Formula, Symmetry, System, Functional, Result
Zn3TeS2, Cc, electrons, HSE06 + SOC, Seebeck coefficient at 300 K and a carrier concentration of 1e+18 cm⁻³ -269 uV/K; Seebeck coefficient at 300 K and a carrier concentration of 1e+19 cm⁻³ -103 uV/K; Seebeck coefficient at 300 K and a carrier concentration of 1e+20 cm⁻³ -27 uV/K
Ba2La2O5, Pnma, holes, HSE06 + SOC, Seebeck coefficient at 300 K and a carrier concentration of 1e+18 cm⁻³ 638 uV/K; Seebeck coefficient at 300 K and a carrier concentration of 1e+19 cm⁻³ 442 uV/K; Seebeck coefficient at 300 K and a carrier concentration of 1e+20 cm⁻³ 259 uV/K; Seebeck coefficient at 300 K and a carrier concentration of 1e+21 cm⁻³ 122 uV/K
Ba3Bi2MgO9, P-3m1, electrons, HSE06 + SOC, Seebeck coefficient at 300 K and a carrier concentration of 1e+18 cm⁻³ -265 uV/K; Seebeck coefficient at 300 K and a carrier concentration of 1e+19 cm⁻³ -102 uV/K; Seebeck coefficient at 300 K and a carrier concentration of 1e+20 cm⁻³ -28 uV/K
trigonal CaMg2P2, P-3m1, electrons as charge carriers, r2SCAN + SOC, Seebeck coefficient at 300 K and a carrier concentration of 1e+18 cm⁻³ -553 uV/K; Seebeck coefficient at 300 K and a carrier concentration of 1e+19 cm⁻³ -356 uV/K; Seebeck coefficient at 300 K and a carrier concentration of 1e+20 cm⁻³ -170 uV/K; Seebeck coefficient at 300 K and a carrier concentration of 1e+21 cm⁻³ -43 uV/K